Computed values

bismuth oxyselenide (Bi₂O₂Se) (I4/mmm), -2.4% strain applied along the [001] axis by HSE06@PBE -> calculated band gap 1.12 eV